Simulation summary

Q: What does r2SCAN+rVV10//rev-vdW-DF2 give for the step in which adsorbed NH₃ and adsorbed F react to give adsorbed NH₂ and adsorbed HF on Cu(111) (remark: the same calculation in rev-vdW-DF2 missed its lab check; the top lies below the separated reactants or products)?
A: The activation energy E_a (reference: reactants adsorbed separately) is 0.88 eV.